At the PBEsol level, Li3IrPd2 (space group P-6m2) shows an electrical resistivity due to phonon scattering at 300 K along the least resistive direction of 3.59 uOhm cm, a resistivity anisotropy ρ_max/ρ_min of 32.85, a phonon contribution to the electrical resistivity at 77 K (Ziman formula) of 0.91 uOhm cm, a relative temperature coefficient of the electron-phonon resistivity, d(ln ρ)/dT, at 300 K of 0.36 % per K, a Drude relaxation time at 300 K of 22.4 fs and a plasma frequency (PBEsol) of 6.42 eV. According to PBEsol, LaB6 (lanthanum hexaboride) (space group Pm-3m) has an electrical resistivity due to phonon scattering at 300 K along the least resistive direction of 6.90 uOhm cm, a resistivity anisotropy ρ_max/ρ_min of 1.00, a phonon contribution to the electrical resistivity at 77 K (Ziman formula) of 1.00 uOhm cm, a relative temperature coefficient of the electron-phonon resistivity, d(ln ρ)/dT, at 300 K of 0.45 % per K, a Drude relaxation time at 300 K of 23.7 fs and a plasma frequency (PBEsol) of 5.47 eV. Experimentally, it has a plasma energy of 4.2 eV (single crystal, conduction electrons, free-electron part of permittivity zero, Kramers-Kronig of reflectivity).